crystal, space group, case, theory, remark, result
"W-doped InGaZnO4 (R3m, 4% of In sites, 4.9×10²⁰ cm⁻³)", -, "Ga and Zn in separate layers, periodic neutral dopants, undoped r2SCAN lattice, site symmetry 3m, no SOC", r2SCAN, "not checked against measurements; dopant states pin the Fermi level, so the carrier count is an estimate", shift on doping of the lowest level into which the conduction band edge splits (majority spin) -0.024 eV; spectral weight of the lowest level into which the conduction band edge splits (majority spin) 90 %; shift on doping of the second-lowest level into which the conduction band edge splits (majority spin) 0.321 eV; spectral weight of the second-lowest level into which the conduction band edge splits (majority spin) 9 %
amorphous In-Ga-Zn oxide (In:Ga:Zn = 3:2:1), -, "Zn atom (bonded to 4 O; 2.59 Å from the defect) at interstitial H (charge -1; as a hydroxyl; nearest metals Ga at 2.3 Å, Zn at 2.6 Å, In at 2.7 Å, Ga at 2.7 Å and Ga at 3.0 Å)", HSE06 on r2SCAN geometries, "such values missed their lab check; a learned potential made the glass; it may ionize in a larger cell; metals trap two of the electrons, and in HSE06 such forms are almost never as stable as charge +1", quadrupole coupling C_Q of ⁶⁷Zn 26.6 MHz
aqueous-phase scission of the silicon–oxygen bond in Si(OH)2F-OSi(OH)3 (a molecular model for SiO2) by the F⁻ ion, -, "associative pathway, 6 additional explicit waters, etchant concentration 1 mol/L", ωB97M-V/SMD//B3LYP-D4, this method missed its lab check; the change with temperature is unreliable, "Gibbs energy barrier at 80 °C (largest rise from the reactants or any minimum reached first) 60.2 kJ/mol; log10 of the Eyring rate per bond in s⁻¹ (80 °C, 1 mol/L of etchant) 4.0"
copper, #225, "Rh-H pair (Rh on Cu's site and interstitial H), 108-site cell, d_pair = 1.73 Å, 4 host neighbors in common, CN(H–Cu) = 5", r2SCAN, -, change in the relaxation volume on pairing 0.5 Å³; largest displacement of a host atom 0.08 Å; Bader charge of Rh -0.39 e; shortest Rh-Cu distance 2.55 Å; displacement of Rh off the lattice site 0.03 Å; Bader charge of H -0.22 e
amorphous indium gallium oxide with an atomic In:Ga ratio of 3:1, -, O atom (of those within 4 Å) whose 1s level changes most at an O vacancy holding two H (charge 0), r2SCAN, such values missed their lab check; a learned potential made the glass, size of the quadrupole coupling C_Q of ¹⁷O (mean over 8 sites) 3.51 MHz; size of the quadrupole coupling C_Q of ¹⁷O (lowest of 8 sites) 1.76 MHz; size of the quadrupole coupling C_Q of ¹⁷O (highest of 8 sites) 5.74 MHz; scatter (1σ) of the size of the quadrupole coupling C_Q of ¹⁷O (over 8 sites) 1.74 MHz
ordered Hf0.5Zr0.5O2, #7, "Rh_Hf, polar orthorhombic phase, Hf and Zr in alternate (001) planes, charge +1, spin 1, about C1 symmetry, nucleus: Zr with 7 O at 2.03 to 2.33 Å, 3.4 Å from the atom with the most spin", HSE06, -, net spin on the atom (in its Voronoi cell) 0.001 electrons; net s spin on the atom (in its PAW sphere) 0.001 electrons; net p spin on the atom (in its PAW sphere) 0.001 electrons
rutile (titanium(IV) oxide), -, "Fe_Ti, M_tot = 5 μ_B at q = -1, M_tot = 4 μ_B at q = -2", HSE06, depends on the cell's size; the host also self-traps holes; such energies were too low in their lab check, vertical emission energy if radiative (hole capture at charge -2) 1.72 eV; vertical photoionization energy (hole release from charge -1) 3.41 eV
α-quartz silicon(IV) oxide, #154, "Ga_Si–Zr_Si complex, overall spin moment 2 μB when the defect charge is +1, 1 μB when it is 0, metastable arrangement when it is 0", r2SCAN, it has rearranged away from the named sites; the same atoms are lower as another defect; one charge would lose its carrier to a band; such values missed their lab check, "relaxation energy (charge 0, from the geometry of charge +1) 2.69 eV"
rock salt Zn0.67Mg0.33O with In on 4.17% of the cation sites and compensating vacancies on 2.08% of the cation sites, -, "stress-free, one quasi-random Zn29Mg16In2O48 cell", LDA, the same calculation in r2SCAN+rVV10 missed its lab check, energy relative to the wurtzite phase 15.0 meV per formula unit
a-Ta2O5 with OH coverage of 4.7 nm⁻², -, "O atom (bonded to Mo) of intact adsorbed MoO2Cl2, at a coverage of 0.79/nm²", PBEsol ΔSCF on r2SCAN+rVV10 geometries, "its lab check passed, but had no case like this; one small patch, and a learned potential made the glass; the surface is metastable, as it has a lower form", "core-level O 1s binding energy (from the vacuum level of the adsorbate-free surface, calibrated to one measured line) 536.13 eV; core-level O 1s binding-energy shift (relative to the substrate's own line) 0.79 eV"
"Hf0.5Zr0.5O2:Al,P (3.12 and 3.12 cat%, respectively) in the monoclinic P21/c phase", -, "cell and ions relaxed to zero stress, single Hf15Zr15AlPO64 SQS cell", PBEsol, not checked against measurements, shortest edge of the pseudocubic cell 5.124 Å; middle edge of the pseudocubic cell 5.135 Å; longest edge of the pseudocubic cell 5.328 Å
aluminium nitride, -, "K_Al, charge -1, spin 1/2, about Cs symmetry, nucleus: Al with 4 N at 1.86 to 1.89 Å, 1.88 Å from the atom with the most spin, mean of 2 alike", PBEsol on HSE06 geometries, -, quadrupole coupling eQVzz/h of ²⁷Al -4.39 MHz; net spin on the atom (in its Voronoi cell) -0.002 electrons
amorphous indium gallium oxide with an atomic In:Ga ratio of 1:5, -, "O atom (bonded to 1 In and 2 Ga; 2.79 Å from the defect) at an O vacancy holding one H (charge -1; as H on metal; the missing O was bonded to 1 In and 2 Ga; nearest metals In at 1.9 Å, Ga at 2.0 Å, Ga at 2.8 Å, Ga at 3.5 Å and Ga at 3.6 Å)", HSE06 on r2SCAN geometries, "such values missed their lab check; a learned potential made the glass; it may ionize in a larger cell; metals trap two of the electrons, and in HSE06 such forms are almost never as stable as charge +1", quadrupole coupling C_Q of ¹⁷O 6.00 MHz
the reaction CHNH2* → CHNH* + H* on Al/Ru-terminated RuAl(110), -, -, harmonic transition-state theory on RPBE//rev-vdW-DF2, -, "log10 of the forward rate constant in s⁻¹ (200 °C) 4.7; log10 of the forward rate constant in s⁻¹ (300 °C) 6.2; log10 of the forward rate constant in s⁻¹ (400 °C) 7.3; log10 of the backward rate constant in s⁻¹ (300 °C, per site at unit coverages) 0.0"
"(Zn, Ta) co-doped TiO2 in the α-PbO2 structure (1 Zn and 2 Ta on Ti sites per 16 f.u.)", -, "most stable configuration found, fully relaxed cell, C2 symmetry", r2SCAN+rVV10, not checked against measurements; the α-PbO2-type cell's phonons weren't tested, mean bond length of Ti 1.941 Å; effective coordination number of Ti 5.5; mean bond length of Zn 2.054 Å; effective coordination number of Zn 5.6; mean bond length of Ta 1.968 Å; effective coordination number of Ta 5.7
"Ru(0001), with a quarter layer of O in hcp hollows (2×2)", -, "C atom (bonded to 2 H, N and C; C-N 1.46 Å, C-C 1.53 Å; one of 3 alike) of intact adsorbed Hf(NEtMe)4, coverage 0.57 per nm²", r2SCAN ΔSCF on r2SCAN+rVV10 geometries, not checked against measurements, "initial-state part of the C 1s shift (relative to C bonded to 2 H, N and C in gaseous Hf(NEtMe)4, after adding the adsorbate-free surface's work function) 1.77 eV"
"In-Ga-Zn oxide (amorphous, 1:4:1 metal atomic ratio)", -, "O atom (bonded to 3 Ga; 3.60 Å from the defect) at an O vacancy (charge +2; the missing O was bonded to 2 Ga and 1 Zn; nearest metals Ga at 2.3 Å, Zn at 2.4 Å, Ga at 2.6 Å, Ga at 3.5 Å and Ga at 3.6 Å)", LAK on r2SCAN geometries, such values missed their lab check; a learned potential made the glass, quadrupole coupling C_Q of ¹⁷O 5.20 MHz
gaseous Nb(NtBu)(NEt2), -, name: (tert-butylimido)(diethylamido)niobium, binary-encounter-Bethe (BEB) theory on G0W0 levels//ωB97X-D3(BJ), not checked against measurements; a ground state's spin is unsure, total electron-impact ionization cross section at 50 eV 34.7 Å²; total electron-impact ionization cross section at 70 eV 36.1 Å²; total electron-impact ionization cross section at 100 eV 34.7 Å²; total electron-impact ionization cross section at 200 eV 27.1 Å²; total electron-impact ionization cross section at 500 eV 15.7 Å²; total electron-impact ionization cross section at 1000 eV 9.48 Å²
gaseous WF5(NiPr2), -, name: (diisopropylamido)pentafluorotungsten, B2GP-PLYP-D3(BJ)//ωB97X-D3(BJ), not checked against measurements; the ion is at best metastable, adiabatic ionization energy 9.02 eV
NiSi(010) slab with one Sc atom substituted at the Si site 5.0 Å below its Ni/Si-terminated surface, -, b < a < c setting, RPBE on rescaled rev-vdW-DF2 geometries, the same calculation in rev-vdW-DF2 missed its lab check on pure metals, "substitution energy (Sc taken from solid Sc, Si returned to solid Si) 0.38 eV"
nickel, #225, "open step along [11-2] on the (111) surface, obtained from the unreconstructed stepped (465) surface with single-layer steps and 12.2 Å terraces", r2SCAN+rVV10 on rescaled PBEsol geometries, this method missed its lab check, step formation energy per period 887 meV; step formation energy per length 208.7 meV/Å
copper monoiodide, #216, pure shear stress on the (111) plane in the [11-2] direction, r2SCAN, -, volume change (at 21% shear strain) -1.0 %; volume change (at 24.5% shear strain) -1.4 %; volume change (at 28% shear strain) -1.9 %; volume change (at 31.5% shear strain) -2.4 %; volume change (at 35% shear strain) -2.9 %; volume change (at 38.5% shear strain) -3.5 %
oxidative addition RhCl(CO)2(g) + HF(g) → RhHClF(CO)2(g), -, -, ωB97X-D3(BJ), -, "F-H distance (broken bond, in the product) 2.61 Å; F-H Mayer bond order (broken bond, in the product) 0.00; Rh-F distance (new bond in the product) 1.92 Å; Rh-F Mayer bond order (new bond in the product) 0.67; Rh-H distance (new bond in the product) 1.49 Å; Rh-H Mayer bond order (new bond in the product) 0.94"
V_O + H near the interface of amorphous SiO2 on beta-Ga2O3(-201), -, 1.0 Å from interface 1 on the β-Ga2O3 side, HSE06, one site in one model; a nearby site is lower; a lower state of another sort isn't counted; the passivant doesn't stay bonded at the defect; the defect moves or rebonds away from this site; not checked against measurements, binding energy (positive if bound) relative to a free H atom (charge +2 before and after) 3.84 eV